DFT results

* Ti3Se2 (I4/mmm): r2SCAN meta-GGA resistivity temperature coefficient α at 300 K 0.38 % per K, resistivity ρ at T = 77 K 4.6 μΩ cm, 300 K resistivity of a 8 nm line along the most conductive of the three axes 43 μΩ cm, current-weighted carrier mean free path ℓ (300 K) 8.7 nm, Drude relaxation time at 300 K 16 fs, electronic thermal conductivity LσT at 300 K (Wiedemann–Franz) 20 W/(m·K)
* LaNi2B2C (I4/mmm, no. 139): r2SCAN meta-GGA resistivity temperature coefficient α at 300 K 0.41 % per K, resistivity ρ at T = 77 K 2.1 μΩ cm, 300 K resistivity of a 8 nm line along the most conductive of the three axes 26 μΩ cm, current-weighted carrier mean free path ℓ (300 K) 8.2 nm, Drude relaxation time at 300 K 14 fs, electronic thermal conductivity LσT at 300 K (Wiedemann–Franz) 43 W/(m·K)
* η-AuSn4 (Ccce): r2SCAN meta-GGA resistivity temperature coefficient α at 300 K 0.34 % per K, resistivity ρ at T = 77 K 7.3 μΩ cm, 300 K resistivity of a 8 nm line along the most conductive of the three axes 45 μΩ cm, current-weighted carrier mean free path ℓ (300 K) 5.1 nm, Drude relaxation time at 300 K 5.0 fs, electronic thermal conductivity LσT at 300 K (Wiedemann–Franz) 23 W/(m·K)
* γ-brass Ni2Zn11: r2SCAN meta-GGA resistivity temperature coefficient α at 300 K 0.35 % per K, resistivity ρ at T = 77 K 1.6 μΩ cm, 300 K resistivity of a 8 nm line along the most conductive of the three axes 53 μΩ cm, current-weighted carrier mean free path ℓ (300 K) 30 nm, Drude relaxation time at 300 K 26 fs, electronic thermal conductivity LσT at 300 K (Wiedemann–Franz) 83 W/(m·K)
* Sm2Pd2In (P4/mbm): r2SCAN meta-GGA resistivity temperature coefficient α at 300 K 0.34 % per K, resistivity ρ at T = 77 K 8.4 μΩ cm, 300 K resistivity of a 8 nm line along the most conductive of the three axes 49 μΩ cm, current-weighted carrier mean free path ℓ (300 K) 5.0 nm, Drude relaxation time at 300 K 8.7 fs, electronic thermal conductivity LσT at 300 K (Wiedemann–Franz) 19 W/(m·K)
* Zr2Ga3 (Fdd2, no. 43): r2SCAN meta-GGA resistivity temperature coefficient α at 300 K 0.36 % per K, resistivity ρ at T = 77 K 6.1 μΩ cm, 300 K resistivity of a 8 nm line along the most conductive of the three axes 41 μΩ cm, current-weighted carrier mean free path ℓ (300 K) 5.5 nm, Drude relaxation time at 300 K 11 fs, electronic thermal conductivity LσT at 300 K (Wiedemann–Franz) 18 W/(m·K)
* YRh2GeSi (I4mm, no. 107): r2SCAN meta-GGA resistivity temperature coefficient α at 300 K 0.38 % per K, resistivity ρ at T = 77 K 3.2 μΩ cm, 300 K resistivity of a 8 nm line along the most conductive of the three axes 25 μΩ cm, current-weighted carrier mean free path ℓ (300 K) 7.8 nm, Drude relaxation time at 300 K 12 fs, electronic thermal conductivity LσT at 300 K (Wiedemann–Franz) 32 W/(m·K)
* Ir2P (Fm-3m, no. 225): PBEsol + SOC resistivity temperature coefficient α at 300 K 0.37 % per K, resistivity ρ at T = 77 K 0.95 μΩ cm, 300 K resistivity of a 8 nm line along the most conductive of the three axes 17 μΩ cm, current-weighted carrier mean free path ℓ (300 K) 16 nm, Drude relaxation time at 300 K 15 fs, electronic thermal conductivity LσT at 300 K (Wiedemann–Franz) 120 W/(m·K)
* Sc3Si5 (P-62m, no. 189): r2SCAN meta-GGA resistivity temperature coefficient α at 300 K 0.39 % per K, resistivity ρ at T = 77 K 4.4 μΩ cm, 300 K resistivity of a 8 nm line along the most conductive of the three axes 64 μΩ cm, current-weighted carrier mean free path ℓ (300 K) 5.6 nm, Drude relaxation time at 300 K 9.8 fs, electronic thermal conductivity LσT at 300 K (Wiedemann–Franz) 18 W/(m·K)
* SrRhGe3 (I4mm, no. 107): r2SCAN meta-GGA resistivity temperature coefficient α at 300 K 0.36 % per K, resistivity ρ at T = 77 K 4.8 μΩ cm, 300 K resistivity of a 8 nm line along the most conductive of the three axes 38 μΩ cm, current-weighted carrier mean free path ℓ (300 K) 7.6 nm, Drude relaxation time at 300 K 9.9 fs, electronic thermal conductivity LσT at 300 K (Wiedemann–Franz) 26 W/(m·K)
* La2Au3GaAl4 (P-4m2, no. 115): r2SCAN meta-GGA resistivity temperature coefficient α at 300 K 0.36 % per K, resistivity ρ at T = 77 K 3.5 μΩ cm, 300 K resistivity of a 8 nm line along the most conductive of the three axes 30 μΩ cm, current-weighted carrier mean free path ℓ (300 K) 8.4 nm, Drude relaxation time at 300 K 11 fs, electronic thermal conductivity LσT at 300 K (Wiedemann–Franz) 38 W/(m·K)
* CaNiGe (P4/nmm, no. 129): r2SCAN meta-GGA resistivity temperature coefficient α at 300 K 0.35 % per K, resistivity ρ at T = 77 K 6.4 μΩ cm, 300 K resistivity of a 8 nm line along the most conductive of the three axes 37 μΩ cm, current-weighted carrier mean free path ℓ (300 K) 4.2 nm, Drude relaxation time at 300 K 7.9 fs, electronic thermal conductivity LσT at 300 K (Wiedemann–Franz) 21 W/(m·K)